Computed values

Q: What does PET-OMat-S (machine-learned potential) give for Cd₃HgS₃Se (R3m, No. 160)?
A: The Voigt–Reuss–Hill shear modulus is 16.42 GPa, the E_Hill is 44.37 GPa, the C11 is 76.64 GPa, the C12 is 38.41 GPa, the C13 is 33.68 GPa and the C33 is 82.54 GPa.

Task: estimate the DFT (PBEsol) result for ordered Sc₀.₂In₀.₈N (I4̄m2, No. 119).
Answer: Voigt–Reuss–Hill shear modulus 49.12 GPa, E_Hill 131.7 GPa, C11 227.8 GPa, C12 69.17 GPa and C13 118.9 GPa

Q: What does DFT-LDA give for HfAuAl (F-43m)?
A: The Voigt–Reuss–Hill shear modulus is 65.94 GPa, the E_Hill is 171.7 GPa, the C11 is 213.2 GPa, the C12 is 109.8 GPa and the C44 is 77.58 GPa.

Task: estimate the PET-MAD-S 1.6 (machine-learned potential) result for FrNa2I2Br (Cm).
Answer: Voigt–Reuss–Hill shear modulus 7.94 GPa, E_Hill 20.12 GPa, Poisson's ratio (Voigt–Reuss–Hill average) 0.266, longitudinal acoustic velocity (polycrystalline average) 2.403 km s⁻¹, transverse elastic wave velocity in the polycrystal 1.356 km s⁻¹ and ΘD (elastic) 132.9 K

Q: What does MACE-MPA-0+D3(BJ) (machine-learned potential) give for K₂BaMo₂O₈ (R3̄m, No. 166)?
A: The Voigt–Reuss–Hill shear modulus is 13.81 GPa, the E_Hill is 36.68 GPa, the C11 is 45.63 GPa, the C12 is 24.61 GPa, the C13 is 26.57 GPa and the C33 is 84.85 GPa.

Task: estimate the PET-OMat-S (machine-learned potential) result for NbRu₂Pt (P4/mmm, No. 123).
Answer: Voigt–Reuss–Hill shear modulus 146.4 GPa, E_Hill 369.3 GPa, C11 402.3 GPa, C12 174.0 GPa, C13 200.3 GPa and C33 365.7 GPa

Task: estimate the PET-OMat-S (machine-learned potential) result for Ti₂AgNiAl₂ (P6̄m2, No. 187).
Answer: Voigt–Reuss–Hill shear modulus 50.09 GPa, E_Hill 132.0 GPa, C11 225.4 GPa, C12 92.34 GPa, C13 81.65 GPa and C33 148.4 GPa

Q: What does MACE-MPA-0 (machine-learned potential) give for YRu₂AlSi (I4mm, No. 107)?
A: The Voigt–Reuss–Hill shear modulus is 52.73 GPa, the E_Hill is 138.3 GPa, the C11 is 199.6 GPa, the C12 is 108.0 GPa, the C13 is 79.77 GPa and the C33 is 175.3 GPa.

Q: What does PET-OMat-S (machine-learned potential) give for NbTiAl (Imma, No. 74)?
A: The Voigt–Reuss–Hill shear modulus is 62.52 GPa, the E_Hill is 161.9 GPa, the Poisson's ratio (Voigt–Reuss–Hill average) is 0.295, the longitudinal acoustic velocity (polycrystalline average) is 6.280 km s⁻¹, the transverse elastic wave velocity in the polycrystal is 3.389 km s⁻¹ and the ΘD (elastic) is 437.5 K.

Q: What does optB88-vdW give for GaIn3Sb3As (Pmm2)?
A: The Voigt–Reuss–Hill shear modulus is 19.87 GPa, the E_Hill is 51.09 GPa, the Poisson's ratio (Voigt–Reuss–Hill average) is 0.286, the Vickers hardness (empirical model) is 3.000 GPa, the longitudinal acoustic velocity (polycrystalline average) is 3.538 km s⁻¹ and the transverse elastic wave velocity in the polycrystal is 1.938 km s⁻¹.

Q: What does SevenNet-0 (machine-learned potential) give for MgPb3Ga4O10 (P1)?
A: The Voigt–Reuss–Hill shear modulus is 25.05 GPa, the E_Hill is 64.98 GPa, the Poisson's ratio (Voigt–Reuss–Hill average) is 0.297, the longitudinal acoustic velocity (polycrystalline average) is 3.645 km s⁻¹, the transverse elastic wave velocity in the polycrystal is 1.958 km s⁻¹ and the ΘD (elastic) is 262.1 K.

Q: What does PET-OMAD-S (machine-learned potential) give for NaIrSSe (R3m, No. 160)?
A: The Voigt–Reuss–Hill shear modulus is 29.49 GPa, the E_Hill is 76.82 GPa, the C11 is 145.0 GPa, the C12 is 49.57 GPa, the C13 is 17.66 GPa and the C33 is 129.2 GPa.

Task: estimate the PET-OMat-S+D3(BJ) (machine-learned potential) result for Ag₂GaAlSe₄ (I4̄, No. 82).
Answer: Voigt–Reuss–Hill shear modulus 12.04 GPa, E_Hill 33.77 GPa, C11 74.16 GPa, C12 53.14 GPa, C13 51.25 GPa and C33 63.06 GPa

Q: What does SevenNet-l3i5 (machine-learned potential) give for Ca₂AlTaO₆ (Fm3̄m, No. 225)?
A: The Voigt–Reuss–Hill shear modulus is 98.98 GPa, the E_Hill is 251.8 GPa, the C11 is 315.0 GPa, the C12 is 119.0 GPa, the C44 is 99.62 GPa and the Poisson's ratio (Voigt–Reuss–Hill average) is 0.272.

Q: What does PET-OMat-S (machine-learned potential) give for Sc2Ru3Ni (R-3m)?
A: The Voigt–Reuss–Hill shear modulus is 57.22 GPa, the E_Hill is 155.0 GPa, the C11 is 266.5 GPa, the C12 is 181.5 GPa, the C13 is 106.7 GPa and the C33 is 281.6 GPa.

Q: What does DFT (PBEsol) give for CsNa₂Bi (Fm3̄m, No. 225)?
A: The Voigt–Reuss–Hill shear modulus is 8.41 GPa, the E_Hill is 21.60 GPa, the C11 is 33.43 GPa, the C12 is 8.34 GPa, the C44 is 6.40 GPa and the longitudinal acoustic velocity (polycrystalline average) is 2.410 km s⁻¹.